When a freestanding (001) thin film (t = 1.14 nm) of TaP [I41md] (non-symmetric slab, 8 layers of atoms, tantalum-terminated upper face decorated with ordered chlorine adatoms (9 nm⁻²), at 300 K, current parallel to the less resistive <100> axis in the film plane) is calculated with PBEsol on rescaled r2SCAN geometries (remark: not checked against measurements), the ballistic electrical conductance per unit width with a rigid -0.2 eV shift of the Fermi level is 8.90 G₀/nm, the ballistic electrical conductance per unit width with a rigid -0.1 eV shift of the Fermi level is 8.33 G₀/nm, the ballistic electrical conductance per unit width with a rigid +0.1 eV shift of the Fermi level is 6.19 G₀/nm and the ballistic electrical conductance per unit width with a rigid +0.2 eV shift of the Fermi level is 4.58 G₀/nm.